| crystal | system | method | remark | number of broken back bonds in the cell |
|---|---|---|---|---|
| initially bare α-Al2O3(1-102), after replacing 8.2 O per nm² by S | 1.22 nm² slab cell | r2SCAN+rVV10 | a rebuilt layer, which a real surface needn't reach | 23 |
| clean Ag(100) surface after uptake of 0.8 O atoms/nm² | 1.33 nm² slab cell | r2SCAN+rVV10 | - | 0 |
| ZrN(100) surface carrying 19.1 adsorbed chlorine atoms per nm², with no adsorbates beforehand | 0.84 nm² slab cell | r2SCAN+rVV10 | a rebuilt layer, which a real surface needn't reach; its electronic state is in doubt; the slab may be too thin | 32 |